DFT results

compound  system  functional  remark  result
a-SiO₂ terminated by OH at an areal density of 4.1 nm⁻²  band of the O-H stretch of hydrogen-bonded OH bonded to Si (one mode per cell) at the reacting site before the step O-H* + O-HfI3* → (O)2HfI2* + HI (earlier: HfI4 binds at O-H and loses I as HI), simulation cell of 1.5 nm²  rev-vdW-DF2  one small patch, and a learned potential made the glass  d_avg of the bonds involved in the stretching mode 0.987 Å
bare Ir(111)  band of the Ir-C stretch of CH3 bonded to Ir (one mode per cell) at the reacting site after the step GaMe3 → GaMe2* + Me*, 1.0 nm² cell  rev-vdW-DF2  the product may have lower forms  d_avg of the bonds involved in the stretching mode 2.129 Å
bare Al(111)  band of the Al-N stretch of N bonded to Al and two C (mixed with the symmetric N-C stretch of CH3 bonded to N; one mode per cell) at the reacting site after the step Hf(NMe2)4 → Hf(NMe2)3* + NMe2*, 1.1 nm² cell  rev-vdW-DF2  the product may have lower forms  d_avg of the bonds involved in the stretching mode 1.847 Å
hydroxylated α-Al2O3(0001), with 15.3 bridging OH per nm²  band of the antisymmetric Al-C stretch of CH3 bonded to Al (one mode per cell) at the reacting site after the step O-SiMe3* + AlMe3 → O-AlMe2* + SiMe4 (earlier: SiMe3(NMe2) binds at O-H and loses NMe2 as HNMe2), 1.4 nm² cell  r²SCAN+rVV10  the product may have lower forms  d_avg of the bonds involved in the stretching mode 1.996 Å; Cartesian interatomic force constant along the bond 10.2 eV/Å²
clean Ru(0001)  band of the Ru-C stretch of CH bonded to two C, Pt and Ru (mixed with the skeletal bend at CH bonded to two C, Pt and Ru; 2 modes per cell) at the reacting site after the step Pt(MeCp)Me3 → C9H15Pt* + H* (Pt(MeCp)Me3 dissociates at a C-H bond of the ring's methyl), simulation cell of 1.0 nm²  r²SCAN+rVV10  the product may have lower forms  d_avg of the bonds involved in the stretching mode 2.249 Å; Cartesian interatomic force constant along the bond 3.1 eV/Å²; assigned motion's contribution to the vibrational band 26 %
otherwise H-passivated (110) surface of Si  band of the antisymmetric B-H stretch of BH2 bonded to Ge (one mode per cell) at the reacting site after the step BH3(g) → BH2* + H* (at two bonded surface atoms (bare Ge and bare Ge)), simulation cell of 1.3 nm²  rev-vdW-DF2  the product may have lower forms  d_avg of the bonds involved in the stretching mode 1.198 Å
hydroxylated m-HfO₂(1̄11) surface (OH coverage: 2.3 nm⁻² terminal, 2.3 nm⁻² bridging)  band of the Al-C stretch of CH3 bonded to Al (mixed with the skeletal bend at Al bonded to two C and two O; rock of CH3 bonded to Al; one mode per cell) at the reacting site after the step O-H* + AlMe3 → O-AlMe2* + CH4, simulation cell of 1.3 nm²  PBEsol  the product may have lower forms  d_avg of the bonds involved in the stretching mode 1.958 Å
fully OH-covered Si-face 4H-SiC(0001) surface (one OH on each surface Si)  band of the symmetric N-C stretch of CH3 bonded to N (3 modes per cell) at the reacting site after the step O-H* + Hf(NMe2)4 → O-Hf(NMe2)3* + HNMe2, simulation cell of 1.0 nm²  r²SCAN+rVV10  an idealized termination; the product may have lower forms  d_avg of the bonds involved in the stretching mode 1.456 Å; Cartesian interatomic force constant along the bond 19.2 eV/Å²; assigned motion's contribution to the vibrational band 66 %
hydroxyl-terminated hexagonal La₂O₃(0001) with a surface OH density of 10.0 nm⁻²  band of the O-H stretch of weakly hydrogen-bonded OH bonded to Hf and two La (one mode per cell) at the reacting site after the step O-H* + HfCl4 → O-HfCl3* + HCl, simulation cell of 1.2 nm²  r²SCAN+rVV10  one of several forms of this termination; the product may have lower forms  d_avg of the bonds involved in the stretching mode 0.969 Å; Cartesian interatomic force constant along the bond 46.3 eV/Å²; H···Cl hydrogen-bond length 2.63 Å
AlN(10-10), with one OH on each top Al and one H on each top N  band of the N-H stretch of weakly hydrogen-bonded NH bonded to three Al (the lower in wavenumber of 2 such; one mode per cell) at the reacting site after the step O-H* + MoO2Cl2 → O-MoO2Cl* + HCl, 0.9 nm² cell  rev-vdW-DF2  the product may have lower forms  d_avg of the bonds involved in the stretching mode 1.038 Å
NH₂/NH-terminated β-Si₃N₄(0001) (6.0 NH₂ nm⁻², 6.0 NH nm⁻²)  band of the N-C stretch of CH3 bonded to N (mixed with the C-C stretch of CH3 bonded to C; the 3rd highest in wavenumber of 3 such; 2 modes per cell) at the reacting site after the step N-H* + Hf(NEtMe)4 → N-Hf(NEtMe)3* + HNEtMe, simulation cell of 1.5 nm²  PBEsol  the product may have lower forms  d_avg of the bonds involved in the stretching mode 1.452 Å
a-InGaZnO₄ terminated by OH at an areal density of 6.9 nm⁻²  band of the O-H stretch of weakly hydrogen-bonded OH bonded to Ga (one mode per cell) at the reacting site after the step O-H* + AlMe3 → O-AlMe2* + CH4, simulation cell of 1.2 nm²  r²SCAN+rVV10  one small patch, and a learned potential made the glass; the product may have lower forms  d_avg of the bonds involved in the stretching mode 0.964 Å; Cartesian interatomic force constant along the bond 48.6 eV/Å²; H···C hydrogen-bond length 2.48 Å
clean Mo(110)  band of the C-H stretch of CH3 bonded to Mo and Si (the higher in wavenumber of 2 such; 2 modes per cell) at the reacting site after the step SiMe3(NMe2) → SiMe3* + NMe2*, simulation cell of 1.1 nm²  rev-vdW-DF2  the product may have lower forms  d_avg of the bonds involved in the stretching mode 1.103 Å
clean GaAs(110) slab  band of the antisymmetric N-C stretch of CH3 bonded to N (one mode per cell) at the reacting site after the step SiMe3(NMe2) → SiMe3* + NMe2*, simulation cell of 1.4 nm²  PBEsol  the product may have lower forms  d_avg of the bonds involved in the stretching mode 1.438 Å
clean Rh(111)  band of the antisymmetric Ti-Cl stretch of Cl bonded to Rh and Ti (one mode per cell) at the reacting site before the step TiCl3* → TiCl2* + Cl* (earlier: TiCl4 dissociates at its bond to Cl), simulation cell of 1.0 nm²  PBEsol  -  d_avg of the bonds involved in the stretching mode 2.299 Å
clean Si₀.₅Ge₀.₅(001)-2×1  band of the Si-H stretch of SiH3 bonded to Si (the lower in wavenumber of 2 such; one mode per cell) at the reacting site after the step Si2H6(g) → Si2H5* + H* (at the two atoms of one dimer (bare Si and bare Si)), simulation cell of 2.5 nm²  PBEsol  the product may have lower forms  d_avg of the bonds involved in the stretching mode 1.511 Å
Ge(100)-(2×1):H,SH (one of each per dimer, SH at the same end of every dimer in a row)  band of the S-H stretch of SH bonded to Ge (one mode per cell) at the reacting site before the step S-H* + HfCl4 → S-HfCl3* + HCl, simulation cell of 1.3 nm²  rev-vdW-DF2  -  d_avg of the bonds involved in the stretching mode 1.359 Å
mixed adlayer of H₂S, SH and H on sphalerite-structure ZnS(110), formed by adsorbing one molecule per top-layer Zn and dissociating a third of the molecules  band of the S-H stretch of SH bonded to Zn (one mode per cell) at the reacting site before the step S-H* + MoO2Cl2 → S-MoO2Cl* + HCl, simulation cell of 1.2 nm²  PBEsol  -  d_avg of the bonds involved in the stretching mode 1.358 Å
clean W(110)  band of the C-C stretch of CH3 bonded to C (mixed with the rock of CH3 bonded to C; skeletal bend at S bonded to C and three W; one mode per cell) at the reacting site after the step EtSH → SEt* + H* (EtSH dissociates at a bond to H), simulation cell of 1.1 nm²  r²SCAN+rVV10  the product may have lower forms  d_avg of the bonds involved in the stretching mode 1.510 Å; Cartesian interatomic force constant along the bond 19.2 eV/Å²; assigned motion's contribution to the vibrational band 61 %